DFT results

LDA gives Ca6HfSe7S (No. 107) an energy of mixing from Ca6HfS8 and Ca6HfSe8 in the Fm-3m structure of 3.093 meV/atom.
PET-MAD-S 1.6 (machine-learned potential) gives MgScTi (No. 156) a volume of 21.5 Å³ per atom.